r2SCAN+rVV10 gives BaAg2Bi2 in P21/m a real dielectric function ε_1(633 nm) of 6.3 and an ε_2 at 633 nm of 15.
r2SCAN+rVV10 predicts that monoclinic AsPtTe₂Y₄ in P2/m, #10 has a real dielectric function ε_1(633 nm) of 7.3 and an ε_2 at 633 nm of 3.2.
r2SCAN gives orthorhombic InY₂Zn₃ in Fmmm, #69 a real dielectric function ε_1(633 nm) of -4.8 and an ε_2 at 633 nm of 11.
r2SCAN gives tetragonal AuNb₃Rh₂ in P4/mmm, #123 a real dielectric function ε_1(633 nm) of -6.7 and an ε_2 at 633 nm of 30.
r2SCAN predicts that hexagonal Al₅Ba in P6/mmm, #191 has a real dielectric function ε_1(633 nm) of -9.1 and an ε_2 at 633 nm of 28.
r2SCAN gives trigonal HfN₃Y₂ in P-3m1, #164 a real dielectric function ε_1(633 nm) of -0.98 and an ε_2 at 633 nm of 0.71.
r2SCAN gives monoclinic Au₃GaIn₂ in C2/c, #15 a real dielectric function ε_1(633 nm) of -30 and an ε_2 at 633 nm of 20.
r2SCAN+rVV10 gives rhombohedral CaLa₂N in R3m, #160 a real dielectric function ε_1(633 nm) of -3.5 and an ε_2 at 633 nm of 7.9.
r2SCAN predicts that orthorhombic Co₂GaIn₂ in Immm, #71 has a real dielectric function ε_1(633 nm) of 3.5 and an ε_2 at 633 nm of 19.
r2SCAN gives tetragonal AuMg₃Y₄ in P4/mmm, #123 a real dielectric function ε_1(633 nm) of -3.1 and an ε_2 at 633 nm of 16.
r2SCAN predicts that orthorhombic BaCu in Pnma, #62 has a real dielectric function ε_1(633 nm) of -6.0 and an ε_2 at 633 nm of 11.
r2SCAN gives BaRh2Ge2 in I4/mmm a real dielectric function ε_1(633 nm) of 0.33 and an ε_2 at 633 nm of 14.
r2SCAN gives tetragonal PdRh₂Sc₃ in P4/mmm, #123 a real dielectric function ε_1(633 nm) of -4.5 and an ε_2 at 633 nm of 9.6.
r2SCAN predicts that tetragonal AgGa₂PtSr in P4/nmm, #129 has a real dielectric function ε_1(633 nm) of -11 and an ε_2 at 633 nm of 14.
r2SCAN predicts that Sc4CTe2S in P2/m has a real dielectric function ε_1(633 nm) of 7.4 and an ε_2 at 633 nm of 7.9.
r2SCAN+rVV10 predicts that tetragonal Ba₂Bi₂La₂P in I4/mmm, #139 has a real dielectric function ε_1(633 nm) of 11 and an ε_2 at 633 nm of 8.9.